Calculated properties

Formula	Case	Functional	Remark	Result
the reaction CCHCHC* → CHCHC* + C* on Ru(10-11)	-	RPBE//rev-vdW-DF2	not checked against measurements	reaction energy at infinite separation of the adsorbed species -0.12 eV
(110) face of molybdenum with a half monolayer of atomic oxygen adsorbed in threefold hollow positions (2×1 periodicity)	reaction H2 → H* + H* (with one H going to the surface's O), 1.12 nm² cell	optB88-vdW//r²SCAN+rVV10	not checked against measurements	reaction energy to the adsorbed products, relative to the separated reactants -0.10 eV
amorphous SiO$_2$ surface with an OH density of 4.1 nm⁻²	reaction O-H* + O-SiH(NMe2)2* → (O)2SiH(NMe2)* + HNMe2 (later ligand exchange; following O-H* + SiH(NMe2)3 → O-SiH(NMe2)2* + HNMe2; the grafted Si is bonded to one O of the surface), 1.45 nm² cell	ωB97M-V//r²SCAN+rVV10	not checked against measurements; one patch of a glass that a learned potential made	ΔE to the non-interacting products (reaction energy) 0.25 eV; reaction energy ΔE before by-product desorption, products adsorbed -0.16 eV; desorption energy of the gaseous product 0.42 eV